Computed values

Q: What does PBEsol0 give for P substituting for S in YAgSSe [R-3m] (1 in 8) (remark: doubtful)?
A: The calculated widest band gap in the vicinity of the Fermi level is 1.371 eV.

Task: estimate the r2SCAN+D3(BJ) result for a freestanding sheet of monoclinic Ga$_{5}$InS$_{4}$Se$_{2}$ [Cm] (2-layer-thick film) (remark: doubtful).
Answer: electron affinity χ 4.17 eV

Q: What does PBEsol give for Cr substituting for Zn in ZnTe [F-43m] (1 in 16)?
A: The net μ$_{spin}$ per cell is 4 μB and the maximum local spin moment is 3.606 μB.

Task: estimate the MS-B86bl result for neutral iridium on the zirconium site (IrZr) in trigonal Al$_{3}$CoIrNiZr$_{3}$ [P3] (27-atom host supercell, chemical potentials taken from the elemental phases) (remark: doubtful: it includes the strain energy of another functional's geometry).
Answer: energy of formation 1.53 eV

Q: What does LAK give for monoclinic zirconium tritelluride (ZrTe$_{3}$) [P2$_{1}$/m]?
A: The calculated electronic band gap is 0.00 eV.
As measured, it has a band gap of 0 eV (monoclinic, a metal, no gap).

Task: estimate the MS0 result for rhombohedral HfInSe$_{2}$ [R3m].
Answer: DOS within ~0.2 eV of E$_{F}$ 0.389 states/eV per atom and ⟨v$_{F}$⟩ 5.291 10⁵ m/s

Q: What does PBEsol give for hexagonal Au$_{5}$Ta [P$\bar{6}$2m]?
A: The elastic constant C$_{33}$ is 290.2 GPa, the elastic constant C$_{44}$ is 35.32 GPa, the isotropic Poisson ratio (VRH) is 0.377, the longitudinal sound speed in the polycrystalline material is 3.741 km/s, the polycrystalline transverse sound velocity is 1.663 km/s and the elastic Debye temperature θ$_{D}$ is 217.6 K.

Q: What does SCAN+rVV10 give for the (11$\bar{2}$0) surface of rhombohedral La$_{3}$NZn [R$\bar{3}$c] (14.1 Å thin film)?
A: The work function is 2.35 eV.

Q: What does r2SCAN give for neutral zinc on the germanium site (ZnGe) in tetragonal AuBaGeZn$_{2}$ [I4mm] (25 atoms/cell)?
A: The DOS within ~0.4 eV of E$_{F}$ is 0.361 states/eV per atom.

Task: estimate the MACE-MPA-0+D3(BJ) (machine-learned potential) result for monoclinic BiSbSeTe$_{2}$ [Cm] (remark: without LO-TO splitting).
Answer: highest-frequency Γ mode without LO–TO splitting 175 cm⁻¹

Task: estimate the r2SCAN result for a neutral indium self-interstitial (In$_\text{i}$) in tetragonal AlIn$_{4}$Sb$_{5}$ [I$\bar{4}$] (40-atom host supercell, chemical potentials taken from the elemental phases) (remark: doubtful).
Answer: energy of formation 1.80 eV

Q: What does HISS+SOC give for the (0001) surface of rhombohedral lanthanum oxide (La$_{2}$O$_{3}$) [R$\bar{3}$c] (5.1 Å thin film) (remark: doubtful: it includes the strain energy of another functional's geometry)?
A: The E$_{surf}$ is 0.98 J/m².

Q: What does SevenNet-l3i5 (machine-learned potential) give for a selenium substitutional on oxygen (SeO) in orthorhombic GeOSr$_{3}$ [Pnma] (site fraction 1/8)?
A: The substitution energy is 2.75 eV.

Q: What does r2SCAN give for N substituting for C in Zr3V3C [Fd-3m] (1 in 4)?
A: The substitution energy is -2.40 eV.

Q: What does LDA give for tetragonal AgCRuY$_{2}$ [P4/mmm]?
A: The DOS within ~0.4 eV of E$_{F}$ is 0.464 states/eV per atom.

Q: What does MACE-MPA-0 (machine-learned potential) give for tetragonal Co$_{2}$RhSc$_{3}$ [P4/mmm]?
A: The V/N is 15.8 Å3/atom.

Q: What does rVV10 give for a sheet of MnSeF [P3m1] (2 layers)?
A: The cleavage energy E$_{cl}$ is 0.35 J/m².

Task: estimate the vdW-DF result for a neutral F vacancy (site 1 of 2) in Cd4OF6 [P42/nmc] (44-atom cell, from the pure elements) (remark: doubtful: it includes the strain energy of another functional's geometry).
Answer: energy of formation 4.62 eV

Task: estimate the HSE06 result for a (100)-oriented film of AuGeTe$_{4}$ (with a thickness of about 10 Å, orientation given in the ordered crystal's own axes).
Answer: calculated electronic band gap 0.00 eV

Q: What does SCAN+rVV10 give for In2CrTeO8 [Cmmm]?
A: The maximum local spin moment is 2.102 μB.

Task: estimate the LDA result for Te substituting for Se in Pd3Se4 [I41/amd] (1 in 16) (remark: doubtful: it includes the strain energy of another functional's geometry).
Answer: substitution energy 0.07 eV

Task: estimate the r2SCAN result for Cd substituting for Cu in Ca3Mg2Cu2As4 [P-3m1] (1 in 6).
Answer: calculated widest band gap in the vicinity of the Fermi level 0.567 eV and calculated highest occupied to lowest unoccupied eigenvalue gap 0.000 eV

Q: What does r2SCAN give for orthorhombic Ba$_{5}$Ca [Amm2]?
A: The length of lattice vector a is 7.251 angstrom, the b lattice parameter is 4.385 angstrom, the c-axis length is 23.16 angstrom, the theoretical density is 3.278 g/cc, the average nearest-neighbor distance ⟨d$_{NN}$⟩ is 4.330 angstrom and the min. internuclear distance is 4.300 angstrom.

Task: estimate the HSEsol result for the (110) surface of tetragonal AgAu$_{3}$Sc$_{2}$ [P4mm] (7.4 Å thin film).
Answer: DOS within ~0.2 eV of E$_{F}$ 0.521 states/eV per atom

Task: estimate the HISS result for a neutral Ta-on-Mo antisite in Ta2MoSi2C5 [P3m1] (40-atom cell).
Answer: DOS within ~0.4 eV of E$_{F}$ 0.294 states/eV per atom

Task: estimate the rMS-RPBEl result for TaCrP [P-62m].
Answer: calculated electronic band gap 0.00 eV

Task: estimate the WC result for Pt substituting for Cu (site 1 of 3) in Mg2HfCu9 [R-3m] (1 in 36).
Answer: DOS within ~0.4 eV of E$_{F}$ 0.483 states/eV per atom

Task: estimate the LDA result for the (110) surface of orthorhombic BiClO$_{2}$Pb [Cmcm] (20.4 Å thin film).
Answer: electron affinity χ 3.69 eV

Task: estimate the SevenNet-l3i5 (machine-learned potential) result for orthorhombic Cd$_{3}$Mg$_{2}$S$_{4}$Se [Imm2].
Answer: ΔE$_{f}$ -0.83 eV atom⁻¹

Q: What does PBEsol give for cubic AuPt$_{3}$ [Pm$\bar{3}$m]?
A: The DOS within ~0.4 eV of E$_{F}$ is 1.118 states/eV per atom, the arithmetic mean of the Voigt and Reuss shear moduli is 63.64 GPa, the Hill-averaged Young's modulus is 176.4 GPa, the isotropic Poisson ratio (VRH) is 0.386, the longitudinal sound speed in the polycrystalline material is 4.040 km/s and the polycrystalline transverse sound velocity is 1.741 km/s.

Q: What does PBEsol give for V substituting for Ti in TiNi2ZnAl4 [I4/mmm] (1 in 4) (remark: doubtful: it relaxed to a cell whose proportions differ from the given one's by over 8%)?
A: The substitution energy is 0.61 eV.

Q: What does WC give for Sb substituting for Ru in RuAl2 [I4/mmm] (1 in 9) (remark: doubtful: it includes the strain energy of another functional's geometry)?
A: The substitution energy is 5.01 eV.